DFT results

1. Cmcm ZrGe2(010) on P42/nmc HfO2(100): r2SCAN+rVV10 with HSE06 band edges (remark: this method failed a lab check: a barrier's change between two metals on one substrate) electron Schottky barrier 1.69 eV, hole Schottky barrier 4.61 eV
2. interface between Ti3Cu4 and diamond(001): r2SCAN with HSE06 band edges (remark: this method failed its lab check) electron Schottky barrier 3.93 eV, hole Schottky barrier 1.36 eV
3. film of VIr3(100) [Pm-3m] on CaO2(001) [I4/mmm]: r2SCAN+rVV10 with HSE06 band edges (remark: this method failed a lab check: a barrier's change between two metals on one substrate) electron Schottky barrier 3.81 eV, hole Schottky barrier 1.30 eV
4. interface between Ti3AlC2 and ZnO(10-10): r2SCAN with HSE06 band edges (remark: this method failed its lab check) electron Schottky barrier -0.30 eV, hole Schottky barrier 2.80 eV
5. interface between Hf5Ga3 and GaAs(110): r2SCAN with HSE06 band edges (remark: this method failed its lab check) electron Schottky barrier 0.31 eV, hole Schottky barrier 0.92 eV
6. interface between Ca2N and Ge(110): r2SCAN with HSE06 band edges (remark: this method failed its lab check) electron Schottky barrier 0.74 eV, hole Schottky barrier -0.08 eV
7. Bi(0001) on top of TiO2(110) (brookite structure): r2SCAN+rVV10 with HSE06 band edges electron Schottky barrier 0.47 eV
8. Sc2Pt on N-terminated diamond(001): r2SCAN with HSE06 band edges (remark: this method failed its lab check) electron Schottky barrier 3.55 eV, hole Schottky barrier 1.75 eV